Calculated properties

compound & space group & system & method & remark & energy of substitution [eV] \\
\hline
SiO₂ & P6₃22, no. 182 & Na incorporated on the Si sublattice, 1-in-12 replacement & PET-OMat-S (machine-learned potential) & doubtful: the cell's symmetry or starting geometry may have kept it from a lower structure & 10.9 \\
Zn6SeTe5 & Cm & Hg substituting for Zn (site 3 of 6), 1 in 18 & PBEsol+D3 & doubtful: it includes the strain energy of another functional's geometry & 0.5 \\
Ni₃PtCa₂ & R-3m, no. 166 & Ba incorporated on the Ca sublattice, 1-in-8 replacement & MS-B86bl & doubtful: it includes the strain energy of another functional's geometry & 1.1 \\
Cu₈Ni & I4/mmm, no. 139 & Mn incorporated on the Cu sublattice (next to 10 Cu and 2 Ni), 1-in-24 replacement & r²SCAN & - & -0.2 \\
La2Pt3Ga4Al & P-4m2 & Ba substituting for La, 1 in 8 & optPBE-vdW & doubtful: it includes the strain energy of another functional's geometry & 0.9 \\
Mo₂Si & I4/mcm, no. 140 & Ta incorporated on the Mo sublattice, 1-in-16 replacement & r²SCAN & - & -0.5 \\
AlAgY & P31m, no. 157 & Ni incorporated on the Ag sublattice (next to 6 Al and 3 Y), 1-in-9 replacement & r²SCAN+rVV10 & - & -0.7 \\
ordered PbS₀.₅Se₀.₅ & Pmmm, no. 47 & Cl incorporated on the Se sublattice (site 2 of 2), 1-in-6 replacement & LDA & - & -0.5 \\
Sc8As4S3 & C2/m & W substituting for Sc (next to 2 As and 3 S), 1 in 16 & LDA & doubtful: it includes the strain energy of another functional's geometry & 4.4 \\
Al₄TaTi & Cmcm, no. 63 & Ag incorporated on the Ti sublattice, 1-in-6 replacement & r²SCAN & - & 2.0 \\
In₂MgSe₄ & I-4, no. 82 & I incorporated on the Se sublattice, 1-in-20 replacement & MS1 & doubtful: it includes the strain energy of another functional's geometry & 1.4 \\
BaPtGe3 & I4mm & Bi substituting for Ge (5-fold site), 1 in 15 & mBEEF & doubtful: it includes the strain energy of another functional's geometry & 0.4 \\
Ga2Ti2O7 & P21/c & Cd substituting for Ga, 1 in 8 & r²SCAN & - & 3.6 \\
orthorhombic TiLaO₃ & - & Bi incorporated on the Ti sublattice, 1-in-8 replacement & r²SCAN+SOC & doubtful: it includes the strain energy of another functional's geometry & 7.9 \\
Co₄Ir₂TaTi & P4mm, no. 99 & Fe incorporated on the Ir sublattice, 1-in-8 replacement & PBEsol & - & 0.6 \\
WAl₂O₆ & P4₂/mnm, no. 136 & Mo incorporated on the W sublattice, 1-in-4 replacement & r²SCAN & doubtful & 1.2 \\
Cu₂CaAs₂ & Cmme, no. 67 & Ag incorporated on the Cu sublattice (5-fold site), 1-in-12 replacement & PBEsol & - & 0.5 \\
Co₂Ti₂Y & I4/mmm, no. 139 & Ni incorporated on the Co sublattice, 1-in-10 replacement & r²SCAN+rVV10 & - & -0.4 \\
montroydite (HgO) & Pnma, no. 62 & Cd incorporated on the Hg sublattice, 1-in-16 replacement & optB88-vdW & doubtful: it includes the strain energy of another functional's geometry & -1.2 \\
Co₆FeGe & P-6m2, no. 187 & Ni incorporated on the Co sublattice (site 1 of 2), 1-in-18 replacement & PBEsol & - & -0.1 \\
AgCu7 & Fmmm & Zn substituting for Ag, 1 in 4 & PET-OMAD-S (machine-learned potential) & - & -0.7 \\
Ag₂O₃ & Fdd2, no. 43 & Sc incorporated on the Ag sublattice, 1-in-12 replacement & r²SCAN & - & -8.8 \\
AlPtHf & P-62m, no. 189 & Ag incorporated on the Pt sublattice (next to 3 Al and 6 Hf), 1-in-9 replacement & MACE-MPA-0 (machine-learned potential) & - & 2.5 \\
Ti₈N₃O & C2/m, no. 12 & Se incorporated on the N sublattice (site 1 of 2), 1-in-9 replacement & HSE06 & - & 4.0 \\
scheelite-type WBaO₄ & I4₁/a, no. 88 & Ni incorporated on the W sublattice, 1-in-8 replacement & PBEsol & - & 10.7 \\
In₃Au₅ & Cmcm, no. 63 & Sn incorporated on the In sublattice (7-fold site), 1-in-12 replacement & r²SCAN & doubtful: it includes the strain energy of another functional's geometry & 0.3 \\
MgZnSi2P4 & I-4 & Be substituting for Mg, 1 in 5 & PET-OMat-S+D3(BJ) (machine-learned potential) & - & 0.3 \\
Pd₂Ti & I4/mmm, no. 139 & As incorporated on the Pd sublattice, 1-in-18 replacement & r²SCAN & - & -0.6 \\
AlCu₂Ti₃ & P4/mmm, no. 123 & Pt incorporated on the Cu sublattice, 1-in-8 replacement & MACE-MPA-0 (machine-learned potential) & - & -1.8 \\
Ni₂HfAs₂ & P-3m1, no. 164 & Pt incorporated on the Ni sublattice, 1-in-12 replacement & MACE-MPA-0 (machine-learned potential) & - & 0.2 \\
RhZr₄Ge & I422, no. 97 & Nb incorporated on the Zr sublattice, 1-in-16 replacement & HSE06 & - & 0.6 \\
Mg2TiO4 & P4122 & As substituting for Mg (6-fold site), 1 in 8 & HSE06 & - & 6.1 \\